Q: What does LAK on r2SCAN geometries give for an O atom (bonded to 1 In, 1 Ga and 1 Zn; to 1 In, 2 Ga and 1 Zn without the defect; 2.63 Å from the defect) at an O vacancy holding one H (charge +1; as H on metal; the missing O was bonded to 1 In, 1 Ga and 1 Zn; nearest metals Zn at 2.0 Å, Ga at 2.0 Å, In at 2.5 Å, Ga at 2.7 Å and Ga at 3.1 Å) in amorphous InGaZnO$_{4}$ (remark: such values missed their lab check; a learned potential made the glass; the sign means little, as η is near 1)?
A: The C_Q(¹⁷O) is -3.39 MHz.